| crystal | symmetry | method | ρλ product along the least favorable axis [×10⁻¹⁶ Ω m²] |
|---|---|---|---|
| In5RhCe | P4/mmm | r²SCAN | 35.2 |